CsNaNiH6 (space group P312) | r2SCAN + SOC | SOC-induced valence-band spin splitting 7 meV | spin splitting of the conduction band 0.00 meV | k-linear conduction-band spin-splitting coefficient 0.11 eV Å